{"formula": "Na2ScZrS4", "sg": "P2/m", "xc": "r2SCAN", "nearest-neighbour bond length d(Sc–S) [Å]": 2.60, "nearest-neighbour bond length d(Zr–S) [Å]": 2.60, "nearest-neighbour bond length d(Na–S) [Å]": 2.82}
{"formula": "YSc2IrO8", "sg": "Cmmm", "xc": "r2SCAN", "nearest-neighbour bond length d(Ir–O) [Å]": 1.90, "nearest-neighbour bond length d(Sc–O) [Å]": 2.01, "nearest-neighbour bond length d(Y–O) [Å]": 2.15}
{"formula": "WDyO4Br", "sg": "P-1", "xc": "r2SCAN", "nearest-neighbour bond length d(W–O) [Å]": 1.76, "nearest-neighbour bond length d(Dy–O) [Å]": 2.24, "nearest-neighbour bond length d(Dy–Br) [Å]": 2.89}
{"formula": "Ir7Fe5", "sg": "Cmmm", "xc": "r2SCAN", "nearest-neighbour bond length d(Fe–Ir) [Å]": 2.56, "NN Fe–Fe separation [Å]": 2.64}
{"formula": "Sr2RbSbO5", "sg": "Immm", "xc": "r2SCAN", "nearest-neighbour bond length d(Sb–O) [Å]": 1.99, "nearest-neighbour bond length d(Sr–O) [Å]": 2.44, "nearest-neighbour bond length d(Rb–O) [Å]": 3.08}
{"formula": "Mn3Pb5Cl16", "sg": "Cm", "xc": "r2SCAN+U+rVV10", "nearest-neighbour bond length d(Mn–Cl) [Å]": 2.52, "nearest-neighbour bond length d(Pb–Cl) [Å]": 2.83}
{"formula": "WTa4Ti", "sg": "C2/m", "xc": "r2SCAN", "nearest-neighbour bond length d(Ta–W) [Å]": 2.73, "nearest-neighbour bond length d(Ti–W) [Å]": 2.83}
{"formula": "PuHg2F8", "sg": "I-4", "xc": "r2SCAN+U", "nearest-neighbour bond length d(Pu–F) [Å]": 2.19, "nearest-neighbour bond length d(Hg–F) [Å]": 2.21}
{"formula": "Cs2AuO2", "sg": "I4/mmm", "xc": "r2SCAN+rVV10", "nearest-neighbour bond length d(Au–O) [Å]": 1.92, "nearest-neighbour bond length d(Cs–O) [Å]": 2.97}
{"formula": "U2ClF6", "sg": "C2/m", "xc": "r2SCAN+U", "nearest-neighbour bond length d(U–F) [Å]": 2.31, "nearest-neighbour bond length d(U–Cl) [Å]": 2.74}
{"formula": "In2Sr2Ba2N", "sg": "I4_1/amd", "xc": "r2SCAN", "nearest-neighbour bond length d(Ba–N) [Å]": 2.62, "nearest-neighbour bond length d(Sr–N) [Å]": 2.67, "NN In–In separation [Å]": 3.51}
{"formula": "YLaO2Te", "sg": "I4mm", "xc": "r2SCAN", "nearest-neighbour bond length d(Y–O) [Å]": 2.26, "nearest-neighbour bond length d(La–O) [Å]": 2.37, "nearest-neighbour bond length d(Y–Te) [Å]": 3.51}
{"formula": "MgTaTeO6", "sg": "P-31c", "xc": "r2SCAN", "nearest-neighbour bond length d(Ta–O) [Å]": 2.00, "nearest-neighbour bond length d(Te–O) [Å]": 2.04, "nearest-neighbour bond length d(Mg–O) [Å]": 2.19}
{"formula": "C17H16INO2", "sg": "P2_1", "xc": "r2SCAN+rVV10", "nearest-neighbour bond length d(H–N) [Å]": 1.02, "nearest-neighbour bond length d(C–H) [Å]": 1.08, "nearest-neighbour bond length d(C–O) [Å]": 1.22, "NN C–C separation [Å]": 1.34, "nearest-neighbour bond length d(C–I) [Å]": 2.10}
{"formula": "PdRhYLa", "sg": "F-43m", "xc": "r2SCAN", "nearest-neighbour bond length d(La–Pd) [Å]": 3.07, "nearest-neighbour bond length d(La–Rh) [Å]": 3.07, "nearest-neighbour bond length d(Y–Rh) [Å]": 3.07}
{"formula": "Ce3Si6N11", "sg": "P4bm", "xc": "r2SCAN", "nearest-neighbour bond length d(Si–N) [Å]": 1.69, "nearest-neighbour bond length d(Ce–N) [Å]": 2.48}
{"formula": "IrMg2CuO6", "sg": "P1", "xc": "r2SCAN", "nearest-neighbour bond length d(Ir–O) [Å]": 1.90, "nearest-neighbour bond length d(Cu–O) [Å]": 1.93, "nearest-neighbour bond length d(Mg–O) [Å]": 1.99}
{"formula": "Au2AgMg", "sg": "Pmmn", "xc": "r2SCAN", "nearest-neighbour bond length d(Ag–Au) [Å]": 2.87, "nearest-neighbour bond length d(Mg–Au) [Å]": 2.87}
{"formula": "Ce2Br3Cl2", "sg": "C2/m", "xc": "r2SCAN+U", "nearest-neighbour bond length d(Ce–Cl) [Å]": 2.91, "nearest-neighbour bond length d(Ce–Br) [Å]": 3.10}
{"formula": "PuGeF7", "sg": "P2_1", "xc": "r2SCAN+U", "nearest-neighbour bond length d(Ge–F) [Å]": 1.79, "nearest-neighbour bond length d(Pu–F) [Å]": 2.28}
{"formula": "Ni2SrGe", "sg": "R-3m", "xc": "r2SCAN", "nearest-neighbour bond length d(Ni–Ge) [Å]": 2.39, "nearest-neighbour bond length d(Sr–Ni) [Å]": 2.95}
{"formula": "MoLaN2", "sg": "P4/mmm", "xc": "r2SCAN", "nearest-neighbour bond length d(Mo–N) [Å]": 2.02, "nearest-neighbour bond length d(La–N) [Å]": 2.68}
{"formula": "Li3NdBi2S6", "sg": "C2/m", "xc": "r2SCAN", "nearest-neighbour bond length d(Li–S) [Å]": 2.63, "nearest-neighbour bond length d(Bi–S) [Å]": 2.80, "nearest-neighbour bond length d(Nd–S) [Å]": 2.84}
{"formula": "PuY5S6", "sg": "C2/m", "xc": "r2SCAN", "nearest-neighbour bond length d(Y–S) [Å]": 2.74, "nearest-neighbour bond length d(Pu–S) [Å]": 2.80}
{"formula": "PtRh3Mn", "sg": "P2_1/m", "xc": "r2SCAN", "nearest-neighbour bond length d(Mn–Rh) [Å]": 2.65, "nearest-neighbour bond length d(Mn–Pt) [Å]": 2.66, "NN Rh–Rh separation [Å]": 2.66}
{"formula": "NiPdAu2", "sg": "P4/mmm", "xc": "r2SCAN", "nearest-neighbour bond length d(Ni–Au) [Å]": 2.64, "nearest-neighbour bond length d(Pd–Au) [Å]": 2.82}
{"formula": "Pd4ScSr2Ge3", "sg": "P-4m2", "xc": "r2SCAN", "nearest-neighbour bond length d(Pd–Ge) [Å]": 2.52, "nearest-neighbour bond length d(Sc–Pd) [Å]": 2.68, "nearest-neighbour bond length d(Sr–Ge) [Å]": 3.30}
{"formula": "RhSrAs", "sg": "I4_1md", "xc": "r2SCAN", "nearest-neighbour bond length d(Rh–As) [Å]": 2.41, "nearest-neighbour bond length d(Sr–Rh) [Å]": 3.17}
{"formula": "YSb2", "sg": "Cmce", "xc": "r2SCAN+rVV10", "NN Sb–Sb separation [Å]": 2.83, "nearest-neighbour bond length d(Y–Sb) [Å]": 3.08}
{"formula": "InZn7Y2", "sg": "P-4m2", "xc": "r2SCAN", "NN Zn–Zn separation [Å]": 2.37, "nearest-neighbour bond length d(Zn–In) [Å]": 2.63, "nearest-neighbour bond length d(Y–Zn) [Å]": 3.18}
{"formula": "InSrI2Br", "sg": "Cmcm", "xc": "r2SCAN+rVV10", "nearest-neighbour bond length d(Sr–Br) [Å]": 3.02, "nearest-neighbour bond length d(In–Br) [Å]": 3.24, "nearest-neighbour bond length d(Sr–I) [Å]": 3.26}
{"formula": "SrP6N12H4", "sg": "Fmm2", "xc": "r2SCAN", "nearest-neighbour bond length d(N–H) [Å]": 1.02, "nearest-neighbour bond length d(P–N) [Å]": 1.59, "nearest-neighbour bond length d(Sr–N) [Å]": 2.65}